| Crystal | Space group | Method | Elastic shear modulus [GPa] | Young's modulus [GPa] |
|---|---|---|---|---|
| Zn2LuLiTe4 | R3m | r2SCAN+rVV10 | 16 | 43 |
| Sr2RhO4 | I41/acd | r²SCAN | 59 | 153 |
| AlBe3CuO5 | P3m1 | r2SCAN+U | 116 | 293 |
| IrTe3 | Pca21 | r2SCAN+rVV10 | 49 | 121 |
| NiCoZr4 | I422 | r²SCAN | 24 | 68 |
| CuHfSi | I4/mmm | r²SCAN | 103 | 254 |
| CoFe3As4 | Pm | r²SCAN | 81 | 189 |
| Ru3ScLu4 | P4/mmm | r²SCAN | 44 | 113 |
| AlSi4C4N | Cmc21 | r²SCAN | 184 | 434 |
| Re2Rb4O9 | P1 | r²SCAN | 9 | 24 |
| Zn2Ge5N8 | Pmn21 | r²SCAN | 93 | 236 |
| Zr2MoN2 | P4/nmm | PBEsol | 156 | 391 |
| B1 InSe | - | r2SCAN+rVV10 | 15 | 42 |
| Co3Mn3Ge2P | P-62m | r²SCAN | 89 | 226 |
| IrOs3Ba2B4 | P-4m2 | r²SCAN | 46 | 120 |
| Hf2B2N | R-3m | r²SCAN | 218 | 512 |